Compound	Space group	System	Functional	Remark	Surface energy σ [J/m²]	measured
VNiSi(110) surface	F-43m, #216	7.7 Å film	PBEsol	-	2.17	-
PdNi	R-3m	(10-10) surface, 6.1 Å film	PW91	doubtful: it includes the strain energy of another functional's geometry	1.78	-
Al(001) surface	-	8.0 Å film	LDA	-	1.12	Al (Fm-3m): mean surface energy = 1.14 J/m² (at 23-32% of melting temperature, possibly oxidized surface, void annealing)
Ta6CN5	Amm2	(010) surface, 9.1 Å film	PBE	-	3.18	-
GeSiO4(010) surface	Cmmm, #65	12.4 Å film	CHGNet 0.3.0+D3(BJ) (machine-learned potential)	-	1.15	-
CdHg2S3(11-20) surface	P3m1, #156	4.2 Å film	PBE	-	0.16	-
δ′-Ti2N(101) surface	-	11.2 Å film	r2SCAN	-	2.62	-
Ti3CN2(001) surface	I4/mmm, #139	6.4 Å film	PBEsol	-	1.38	-